Calculations on Bi6SbAs3Se4 [P1] with PBEsol yield a mean atomic volume of 28.9 A^3/atom.